| compound | method | remark | standard deviation across sites of the energy of a hydroxyl next to two trapped electrons relative to the hydride in charge state -1 [eV] |
|---|---|---|---|
| interstitial H in amorphous In-Ga-Zn oxide (In:Ga:Zn = 1:3:2) | r²SCAN | a learned potential made the glass; not checked against measurements; some of its traps are shallow in r2SCAN, and may ionise in a larger cell | 0.35 |
| hydrogen interstitial (H_i) in a-In-Ga-Zn-O with In:Ga:Zn = 3:1:1 | DD-PBE0 | a learned potential made the glass; not checked against measurements; some of its traps are shallow in r2SCAN, and may ionise in a larger cell | 0.37 |
| hydrogen interstitial (H_i) in a-In-Ga-Zn-O with In:Ga:Zn = 1:3:6 | HSE06 (relaxed in HSE06) | a learned potential made the glass; not checked against measurements; some of its traps are shallow in r2SCAN, and may ionise in a larger cell | 0.42 |
| hydrogen interstitial (H_i) in a-In-Ga-Zn-O with In:Ga:Zn = 1:1:4 | r²SCAN | a learned potential made the glass; not checked against measurements; some of its traps are shallow in r2SCAN, and may ionise in a larger cell | 0.37 |